According to r2SCAN+rVV10, I4/mmm TaNi2(001) on P63/mmc PdTe(10-10) has an interfacial work of separation of 2.65 J/m², a shortest interatomic distance across the interface of 2.44 Å and a contact potential difference Φ(TaNi2) − Φ(PdTe) of 0.244 eV.

According to r2SCAN+rVV10, PtCoO2(0001)/Au(111), fit 3 has an interfacial work of separation of 3.85 J/m², a shortest interatomic distance across the interface of 2.58 Å and a contact potential difference Φ(PtCoO2) − Φ(Au) of 0.0632 eV.

According to r2SCAN+rVV10, SrRuO3(010)/SiS2(110), fit 3 has a shortest interatomic distance across the interface of 2.31 Å and an interface dipole Δ of 1.26 eV.

At the r2SCAN+rVV10 with HSE06 band edges level, rhombohedral Ga2O3(01-12) covered by NiSi(001) (remark: this method failed a lab check: a barrier's change between two metals on one substrate) shows an n-type SBH of 0.896 eV and a p-type SBH of 3.74 eV.

According to r2SCAN+rVV10, ZrSiS(001)/Cu3Al(001) has an interfacial work of separation of 1.03 J/m², a shortest interatomic distance across the interface of 2.31 Å and a contact potential difference Φ(ZrSiS) − Φ(Cu3Al) of 0.108 eV.

At the r2SCAN+rVV10 level, an arsenene/HfNI heterobilayer shows an interface binding energy of 13.1 meV Å⁻², an interlayer spacing of 3.76 Å and an interface dipole Δ of 0.145 eV.

According to r2SCAN with HSE06 band edges, Pt3V on amorphous Al2O3 (remark: a learned potential made the glass; doubtful) has a p-type SBH of 3.54 eV.

At the r2SCAN+rVV10 level, VNi2Te2 (2L) (remark: this method failed a lab check: work of separation) shows a work of adhesion of 0.394 J/m².

At the r2SCAN+rVV10 level, Im-3m Nb(110) on Pc Ag2ZnSiO4(010) (remark: this method failed a lab check: work of separation) shows an interfacial work of separation of 3.03 J/m².

At the r2SCAN+rVV10 with HSE06 band edges level, Pm-3m RuAl(100) on R-3m Ba2PCl(10-14) (remark: this method failed a lab check: a barrier's change between two metals on one substrate) shows an n-type SBH of 0.141 eV and a p-type SBH of 1.67 eV.

According to r2SCAN+rVV10 with HSE06 band edges, the SrNb2O6(011)/Ge(100) heterojunction, fit 2 has a valence band offset (SrNb2O6 relative to Ge) of -3.35 eV and a conduction band offset (SrNb2O6 relative to Ge) of 0.489 eV.

At the r2SCAN+rVV10 level, NbAs(101)/Pd3P2S8(0001) (remark: this method failed a lab check: work of separation) shows an interfacial work of separation of 1.79 J/m².

At the r2SCAN with HSE06 band edges level, the AlSb(110)/Ti interface (remark: this method failed a lab check: a barrier's change between two contacts on one III–V crystal; this method failed a lab check: a barrier's change between two nitrides or other such compounds on Si or Ge) shows an n-type SBH of 0.694 eV and a p-type SBH of 0.877 eV. When Ti on AlSb is measured, the Schottky barrier for holes is 0.53 eV (p-type).

According to r2SCAN+rVV10, In(101) deposited on SiO2(100) (rutile structure) (remark: this method failed a lab check: a work of adhesion's change between two substrates) has an interfacial work of separation of 0.260 J/m², a work of adhesion (lesser of the work of separation and twice the metal surface energy) of 0.264 J/m² and a wetting angle θ of 119 degrees. Measurements on In on SiO2 find a work of adhesion of 0.208 J/m² (429 K, liquid metal, in ultrahigh vacuum, sessile drop).

At the r2SCAN+rVV10 level, hexagonal C(0001)/Ag3PS4(010) (remark: this method failed a lab check: work of separation) shows an interfacial work of separation of 0.279 J/m².

At the r2SCAN+rVV10 level, AgInS2(101)/ZrSiO4(100) shows an interfacial work of separation of 0.523 J/m², a shortest interatomic distance across the interface of 2.22 Å and an interface dipole Δ of 0.420 eV.

According to r2SCAN+D4, Bi2TeS2 in No. 160 has a modulus of elasticity in shear of 19 GPa and an elastic modulus of 47 GPa.

At the r2SCAN+rVV10 level, NaF(100)/Na2PtO2(010) shows an interfacial work of separation of 0.815 J/m², a shortest interatomic distance across the interface of 2.29 Å and an interface dipole Δ of -0.802 eV.

At the r2SCAN+rVV10 level, GdAlO3(100)/ferroelectric orthorhombic HfO2(110) shows an interfacial work of separation of 2.48 J/m², a shortest interatomic distance across the interface of 2.06 Å and an interface dipole Δ of 0.220 eV.

According to r2SCAN+rVV10 with HSE06 band edges, the SrH2(001)/tetragonal BaTiO3(100) heterojunction has a valence band offset (SrH2 relative to BaTiO3) of 2.26 eV and a conduction band offset (SrH2 relative to BaTiO3) of 3.18 eV.

According to r²SCAN, the (01-12) surface of BaZnO2 in P3121 has a depth of the valence band maximum below the vacuum level in semilocal DFT of 5.07 eV and a semilocal electron affinity χ = E_vac − EC of 2.22 eV.

At the r2SCAN+rVV10 level, Li2Pt(OH)6 (2L) shows a work of adhesion of 0.772 J/m², an in-plane interlayer spring constant per unit area (k∥) of 194 GPa/nm and a vertical gap between the layers' outermost atomic centres of 0.799 Å.

According to r2SCAN+rVV10, R-3m BaTiF6(11-20) on Fddd RuAl2(111) has an interfacial work of separation of 0.664 J/m², a shortest interatomic distance across the interface of 1.80 Å and an interface dipole Δ of 0.0604 eV.

At the r2SCAN+rVV10 with HSE06 band edges level, Pnma TlAgTe(001) on F-43m BN(111)B shows a valence band offset (TlAgTe relative to BN) of 1.40 eV and a conduction band offset (TlAgTe relative to BN) of -3.51 eV.